HfZrCuSb₃ (space group #115), random substitutional alloy by r²SCAN => heat of mixing -0.2 meV per atom, symmetric Margules parameter W -0.002 eV per shared site, crystal density 8.81 g/cm³, excess volume relative to Vegard's law 0.0 %
tetragonal Sr₃GeO₅ (space group #130), substitutional La on the Sr site, site 4c at 0.25 0.25 0.01 by r2SCAN with HSE06 band edges => unpaired-electron count n_unp at a net charge of +1 0.00, unpaired-electron count n_unp at a net charge of 0 1, unpaired-electron count n_unp at a net charge of -1 0.00
Cd4TeSe3 (space group P-43m), (100) surface, ending in half a plane of Cd over 2 Se, from the bulk band edges by HSE06 => ionization energy 5.85 eV
cubic BAs, pair made of the H interstitial and a B-site vacancy by r²SCAN (remark: at or just beyond a band edge in HSE06) => (+/0) defect level above the top of the valence band -0.09 eV
Ba2Ge2Te5 (space group Pna21), (010) surface, ending in Te over GeTe, Te and Te, from the bulk band edges by HSE06 => CBM depth below vacuum 4.24 eV
cubic NbFe₄Ru (space group #216), (100) slab, outermost layer Nb, subsurface 2 Fe and, on the other side, outermost layer 2 Fe, subsurface Ru by r²SCAN => γ_avg 2.74 J/m2, tensile surface stress averaged over both faces and all in-plane directions 2.3 N/m
orthorhombic Y₄GeO₈ (space group #62), Y interstitial by r2SCAN with HSE06 band edges (remark: further charges may be stable) => (3+/+) defect level above the top of the valence band 2.52 eV, (3+/+) defect level below the bottom of the conduction band 2.48 eV
Ba10Al3Ge7 (space group P63/mcm), (10-11) surface, ending in Ba over AlGe and Ba by r²SCAN => out-of-plane displacement of outer barium atoms (positive away from the slab centre) -0.22 Å
tetragonal TbCo₄B₄ (space group #137), (101) slab, outermost layer a half layer of Tb₂B₂, subsurface Co, Co₂B₃, Co, Co, Co₂B₃, Co, Tb₂B₂ and Co by r²SCAN => out-of-plane displacement of outer boron atoms (positive away from the slab centre) -0.29 Å, out-of-plane displacement of outer terbium atoms (positive away from the slab centre) 0.00 Å
PtBr (space group R-3m) by r2SCAN+rVV10 => monolayer electron affinity 4.21 eV, monolayer thickness t (top to bottom atomic plane) 4.39 Å, monolayer strain on release from the crystal -0.3 %, bulk interlayer spacing 7.45 Å, distance of closest approach between atoms of different layers 3.75 Å
BaZrN2 (space group P4/nmm), interstitial H, in the growth that favours it most by r2SCAN with HSE06 band edges => formation energy (charge +1, Fermi level at VBM) -0.86 eV, formation energy (charge -1, Fermi level at VBM) 3.00 eV
tetragonal NpCl₄ (space group #141), (101) slab, outermost layer Cl, subsurface Cl and 2 Cl by r2SCAN+rVV10 => magnetization integrated within the sphere around each topmost Np atom 2.80 μB
orthorhombic SrHo₂S₄ (space group #62) by r²SCAN => E_form -2.47 eV atom⁻¹
V₃Ge₀.₅Ga₀.₅ (space group #223), random substitutional alloy by r²SCAN => avg. NN spacing (V–Ge) 2.66 Å, avg. NN spacing (V–Ga) 2.68 Å
Mg3HgTe4 (space group P-43m), Ni on Mg's site by r2SCAN+rVV10 with HSE06 band edges => unpaired-electron count n_unp at a net charge of +1 3, unpaired-electron count n_unp at a net charge of 0 2, unpaired-electron count n_unp at a net charge of -1 1
tetragonal SrIn₄ (space group #139), (001) slab, outermost layer Sr, subsurface In and, on the other side, outermost layer In, subsurface 2 In by r²SCAN => γ_avg 0.66 J/m2, tensile surface stress averaged over both faces and all in-plane directions 0.9 N/m
monoclinic AgTeO₃ (space group #11), O-site vacancy, site 4f at 0.26 0.06 0.72 by r2SCAN with HSE06 band edges => (0/2-) defect level above the top of the valence band 1.76 eV, (0/2-) defect level below the bottom of the conduction band 0.93 eV
Cu2HgSiSe3S (space group Cm), (010) surface, ending in Cu over Se by r²SCAN => out-of-plane displacement of outer copper atoms (positive away from the slab centre) -0.82 Å
tetragonal Fe₄Al₃Ge (space group #123), (100) slab, outermost layer 4 Fe, subsurface Al₃Ge by r²SCAN => work function φ 4.13 eV
rhombohedral MgCd₄S₅ (space group #160), Mg-site vacancy by r2SCAN+rVV10 with HSE06 band edges (remark: further charges may be stable) => unpaired-electron count n_unp at a net charge of +2 0.00, unpaired-electron count n_unp at a net charge of -1 1, unpaired-electron count n_unp at a net charge of -2 0.00
CuCr2O4 (space group I41/amd), (110) surface, ending in 2 O over 2 Cr, from the bulk band edges by HSE06 => CBM depth below vacuum 4.07 eV
orthorhombic PbSnS₃ (space group #62), lead–tin anti-site defect pair, charge: 0 by r2SCAN+rVV10 => formation energy of a pair of neighbouring anti-site defects 1.67 eV
tetragonal HfSiO₄ (space group #141), O-site vacancy by r²SCAN => (2+/0) defect level above the top of the valence band 2.45 eV, (0/2-) defect level above the top of the valence band 5.48 eV
rhombohedral AgZnAl₂ (space group #166), (0001) slab, outermost layer Ag, subsurface Al by r²SCAN => work function φ 4.60 eV